DFT results

Within r²SCAN+rVV10 (on a learned potential's structures, which DFT didn't relax again where its forces were small, with any size correction from that potential's own relaxations), rock-salt RbH (space group Fm-3m) is found to have a 3D percolation barrier for vacancy-mediated H migration of 0.38 eV.